Calculated properties

CrPO5 (space group Cc) by WC => largest atomic spin magnetic moment 0.960 Bohr magnetons
Mn2Cr3AlS8 (space group R-3m) by rev-vdW-DF2+U => largest atomic spin magnetic moment 4.476 Bohr magnetons
perovskite CaRuO3, (001) facet, 5.3 Å film by DFT-r2SCAN (remark: doubtful: the result may have an error that comes from the set-up or the analysis) => largest atomic spin magnetic moment 1.134 Bohr magnetons
orthorhombic La2CoO4 (space group Cmce), S on the O site (6-fold site), 1 in 16 by DFT-r2SCAN => largest atomic spin magnetic moment 2.493 Bohr magnetons
Cr9LiSi17 (space group C2) by r2SCAN+rVV10 => largest atomic spin magnetic moment 0.703 Bohr magnetons
WVO4 (space group P-42_1m), (001) facet, 11.1 Å film by DFT-HSE06 => largest atomic spin magnetic moment 1.720 Bohr magnetons
Sr2FeTaO6 (space group Fm-3m) by r2SCAN+rVV10 (remark: not the ground state) => largest atomic spin magnetic moment 4.072 Bohr magnetons
monoclinic WO3 (space group P2_1/c), Sc on the W site (site 1 of 2), 1 in 8 by vdW-DF2 => largest atomic spin magnetic moment 0.466 Bohr magnetons
DyAgTe2 (space group P-42_1m) by HISS => largest atomic spin magnetic moment 5.015 Bohr magnetons
MgSiO3 ilmenite, Hf on the Mg site, 1 in 14 by WC (remark: doubtful: differences from other cells or methods may come from unequal k-meshes, smearings or other settings) => largest atomic spin magnetic moment 1.201 Bohr magnetons
Ca2RhF8 (space group C2/m), (001) facet, 8.5 Å film by DFT-HSE06 => largest atomic spin magnetic moment 0.666 Bohr magnetons
Cr2Pt6B (space group Fm-3m), (111) surface, 4.6 Å film by DFT-r2SCAN (remark: doubtful: the result may have an error that comes from the set-up or the analysis) => largest atomic spin magnetic moment 3.496 Bohr magnetons
Sc2V2AsP3O16 (space group Cm) by DFT-PBEsol => largest atomic spin magnetic moment 1.421 Bohr magnetons, mixing enthalpy with respect to C2/m ScVP2O8 and C2/m ScVAs2O8 5.911 meV atom⁻¹
Cr2TeO6, slab model of the (001) surface, about 9 Å thick, with Se for the outermost O by HSE12s => largest atomic spin magnetic moment 2.713 Bohr magnetons
NaCrSe2 (space group R3m), (11-20) facet, 7.4 Å film by DFT-r2SCAN => largest atomic spin magnetic moment 3.146 Bohr magnetons
CsNiCl3-type RbCoCl3, (11-20) facet, 13.8 Å film by DFT-HSE06 => largest atomic spin magnetic moment 2.713 Bohr magnetons